{"compound": "trigonal HgAuAg", "space_group": "P3m1", "method": "r2SCAN+rVV10", "rigidity modulus [GPa]": 18, "Young's modulus (Y) [GPa]": 50}
{"compound": "monoclinic SmHfZr₄GeNbO₁₆", "space_group": "P2", "method": "an optimally tuned hybrid (PBE-based)", "remark": "4f levels left out", "theoretical energy difference ΔE_g between the smallest direct and fundamental band gaps using the optimally tuned (OT) hybrid [eV]": 0.00, "short-range HFX fraction α_SR (tuned) [%]": 25.4, "mean-square spread of the Wannier orbital chosen for optimal tuning [Å²]": 1.00}
{"compound": "CaPt3O6", "space_group": "C2/m", "method": "r2SCAN meta-GGA", "rigidity modulus [GPa]": 48, "Young's modulus (Y) [GPa]": 113}
{"compound": "rhombohedral GaAcO₃", "space_group": "R-3c", "method": "r2SCANh", "remark": "without LO-TO splitting", "highest optical phonon frequency at Γ [cm⁻¹]": 733}
{"compound": "tetragonal ordered Hg₀.₅Cd₀.₅Te", "space_group": "I-42d", "system": "temperature: 300", "method": "r2SCAN meta-GGA", "r2SCAN BTE lattice thermal conductivity along c at 300 K [W/(m·K)]": 0.90}
{"compound": "Y3GeS2", "space_group": "Immm", "method": "r2SCAN meta-GGA", "mass density [g cm⁻³]": 4.91, "energy above the convex hull of competing phases [meV/atom]": -9, "energy of cohesion [eV/atom]": 5.64, "density of states at the Fermi level [per eV per atom]": 0.26}
{"compound": "TlAlGeSiO6", "space_group": "I41/a", "method": "HSE06 hybrid DFT", "theoretical bandgap [eV]": 5.84}
{"compound": "Hf4AsN4Br2", "space_group": "R3m", "method": "r2SCAN+D4", "E_f [eV/atom]": -1.77}
{"compound": "CaLa2Si2S2", "space_group": "R-3m", "system": "spin-orbit: if heavy", "method": "phonons alone in r2SCAN, at 300 K", "intrinsic (phonon-limited) resistivity ρ_e-ph at T = 300 K (r²SCAN plus SOC correction, if any) [μΩ·cm]": 34.41, "electron mean free path λ at 300 K (r2SCAN, with any SOC correction) [nm]": 8.8}
{"compound": "(110) orthorhombic Au₆Ag₉KRb₂ surface", "space_group": "Pnma", "method": "r2SCAN meta-GGA", "electron work function [eV]": 3.83}
{"compound": "tetragonal Zn₂AgBO₄", "space_group": "I-42m", "method": "AMSET without the carriers' screening of phonons (r2SCAN's bands fitted to HSE06's, with spin-orbit coupling)", "AMSET-calculated hole mobility μ_h at 600 K [cm²/(V s)]": 2, "p-type PF_max (AMSET, 600 K) [μW/(cm K²)]": 6.5, "p-type Seebeck coefficient S (10¹⁹ cm⁻³, 600 K, AMSET) [μV K⁻¹]": 532, "figure of merit zT at 600 K and optimal hole doping, using an assumed value of κ_l": 0.33, "μ_h (AMSET, 600 K, second-best axis) [cm²/(V s)]": 3, "polar optical phonon scattering rate of holes in the pure crystal at 600 K [per ps]": 437.9}
{"compound": "cubic Al₃FeCu₁₂S₁₆", "space_group": "I-43m", "method": "r2SCAN meta-GGA", "net magnetization [Bohr magnetons per atom]": 0.00}
{"compound": "hexagonal Re₂Sc₃Ge₃", "space_group": "P6₃/mcm", "method": "r2SCAN meta-GGA", "pressure coefficient dν/dP of the highest optical mode at Γ [cm⁻¹ per GPa]": 3.52, "mode Grüneisen parameter γ_i for the highest zone-centre optical mode": 1.67, "pressure derivative of the highest Raman-active phonon frequency [cm⁻¹ per GPa]": 3.29, "lowest mode Grüneisen parameter among Γ-point phonons above 50 cm⁻¹": 0.97, "bulk modulus B under hydrostatic conditions [GPa]": 153, "maximum phonon frequency ω_max at the Gamma point (no NAC) [cm⁻¹]": 322}
{"compound": "(100) zircon-type thorium orthogermanate surface", "method": "r2SCAN meta-GGA", "surface energy per unit area [J m⁻²]": 0.86}
{"compound": "monoclinic V₂TiCr₂O₁₀", "space_group": "P2₁/m", "method": "r2SCAN+U", "bulk elastic modulus [GPa]": 129}
{"compound": "AlTi4N3", "space_group": "P63/mmc", "system": "(10-12) surface", "method": "r2SCAN meta-GGA", "electron work function [eV]": 3.34}
{"compound": "orthorhombic Cs₂Te₃", "space_group": "Cmc2₁", "method": "r2SCAN+rVV10", "mean atomic volume [Å^3/atom]": 44.6}
{"compound": "rhombohedral Ga₂Zn₂O₅", "space_group": "R3m", "method": "r2SCAN meta-GGA", "theoretical bandgap [eV]": 1.73}
{"compound": "cubic InTi₃O", "space_group": "Pm-3m", "method": "r2SCAN meta-GGA", "remark": "the magnetic order is undecided", "largest atom-resolved magnetic moment [Bohr magnetons]": 0.63, "volume magnetization μ_0M [T]": 0.49, "abs(P(E_F)) [%]": 15, "energy advantage of parallel spin alignment over the best alternative arrangement [meV per magnetic atom]": 3.4}
{"compound": "orthorhombic VRb₂CsTe₄", "space_group": "Pnma", "system": "temperature: 300", "method": "r2SCAN+rVV10", "highest principal lattice thermal conductivity (LTC) at 300 K from an r2SCAN phonon BTE calculation [W/(m·K)]": 0.28, "average LTC at 300 K excluding isotope scattering, from r2SCAN Boltzmann transport calculations [W/(m·K)]": 0.28, "relative weight of four-phonon processes in the scattering of heat-conducting phonons at 300 K (r2SCAN Boltzmann transport) [%]": 13.0, "κ-weighted median phonon MFP (r2SCAN, BTE, 300 K) [nm]": 10.6, "aa component of the lattice thermal conductivity tensor at 300 K (BTE with r2SCAN force constants) [W/(m·K)]": 0.27, "component of the lattice thermal conductivity tensor along b at 300 K (DFT-r2SCAN, BTE) [W/(m·K)]": 0.28}
{"compound": "orthorhombic AlBiS₃", "space_group": "Pnma", "method": "r2SCAN meta-GGA", "rigidity modulus [GPa]": 26, "Young's modulus (Y) [GPa]": 65}
{"compound": "triclinic SnNa₄P₆O₁₈", "space_group": "P1", "system": "gap: G0W0", "method": "G₀W₀@r2SCAN", "theoretical E_g^dir (G0W0, no excitonic effects) [eV]": 7.40}
{"compound": "Ca3Tm12H4O12F14", "space_group": "P-3m1", "method": "r2SCAN meta-GGA", "bulk elastic modulus [GPa]": 115}
{"compound": "monoclinic Pb₂Sb₂Si₂O₉", "space_group": "P2₁/c", "method": "r2SCAN meta-GGA", "net magnetization [Bohr magnetons per atom]": 0.00}